{"formula": "fluorite calcium fluoride", "case": "vacancy–vacancy complex (Vac_Ca–Vac_Ca)", "xc": "HSE06", "remark": "v_Ca–v_Ca(-4) may not be converged", "E_bind (positive if bound) for Fermi level in the middle of the gap [eV]": -2.21, "E_bind (positive if bound) for Fermi level at the conduction band minimum [eV]": -2.21}
{"formula": "In₂BP₃O₁₂", "sg": "#176", "xc": "r2SCAN", "closest B–O contact distance [Å]": 1.36, "closest P–O contact distance [Å]": 1.51, "closest In–O contact distance [Å]": 2.09}
{"formula": "o-zirconium(IV) nitride", "case": "hydrogen at an interstitial site (Hᵢ)", "xc": "r²SCAN with HSE06 band edges", "(1+/1−) transition level above the valence band [eV]": 1.78, "(1+/1−) transition level below the conduction band [eV]": 0.20}
{"formula": "CdS", "sg": "P63mc", "case": "N on S's site, site 2b at 1/3 2/3 0.44", "xc": "r²SCAN+rVV10 with HSE06 band edges", "unpaired-spin count for q = +3": 2, "unpaired-spin count for q = +2": 1, "unpaired-spin count for q = +1": 0.00, "unpaired-spin count for q = 0": 1, "unpaired-spin count for q = -1": 0.00}